First-principles data

Crystal  Space group  Functional  Result
Zr6Bi2Sb  P-62m  DFT-r2SCAN  V_zz(Bi) 9.62 ×10²¹ V/m²; EFG asymmetry parameter η at the Bi site 0.00; absolute value of the nuclear quadrupole coupling constant of bismuth 98.2 MHz; highest zero-field quadrupole resonance frequency of the Bi nuclei 16.4 MHz; V_zz(Sb) -9.14 ×10²¹ V/m²; EFG asymmetry parameter η at the Sb site 0.00
InSn2Bi  R3m  r2SCAN+rVV10  formation energy 0.11 eV/atom